Computed values

HfTi2Se6 in No. 162 by r2SCAN+rVV10 → mean Bader atomic volume of hafnium 12.8 Å3, mean Bader atomic volume of titanium 9.6 Å3, mean Bader atomic volume of selenium 29.4 Å3
TiAsSe in Immm by r2SCAN → elastic stiffness C44 66.2 GPa, elastic stiffness C55 97.9 GPa, elastic stiffness C66 61.8 GPa